At the AM05 level, Mg2O3Zn [Cmc21, No. 36] shows an E_mix (ref. ZnO and MgO, both P63mc) of -5.761 meV atom⁻¹.